Computed values

We ran PBEsol+DMFT at 600 K, paramagnetic on orthorhombic Ti3ON3 (Cmcm) (double counting: following, bands: pbesol, kelvin: 600) and found that its DMFT-calculated electronic gap of the paramagnet is 0.0 eV, its effective mass enhancement from dynamical mean-field theory is 1.16, its γ_DMFT per f.u. is 4.5 mJ/(mol K²), its DMFT local moment m_loc on long timescales is 0.08 μB and its instantaneous local moment (DFT+DMFT) is 1.318 μB. We ran r2SCAN+U on cubic MgFeCr4O8 (F-43m) and found that its cell volume per atom is 10.5 A^3/atom.